Calculated properties

| compound | symmetry | functional | magnetic moment [μB/atom] |
|---|---|---|---|
| Cs2Ga2GeAs4 | C2/c | r2SCAN meta-GGA | 0.0 |
| Fr2AgBi | Cmcm | r²SCANh | 0.0 |
| zinc-blende magnesium sulphide | - | HSE06 hybrid DFT | 0.0 |
| ZrGa2 | Fd-3m | r2SCAN meta-GGA | 0.0 |